Calculated properties

[HSE06 (partly with r2SCAN force constants) + T-matrix] 4H-SiC, C-site S, 4H structure, h site of the C sublattice, charge-neutral defect (remark: not checked against measurements; from a small supercell, whose images affect the defect strongly): lowest resonant phonon-scattering frequency (sharp or broad, from the scattering phase shifts) = 7.7 THz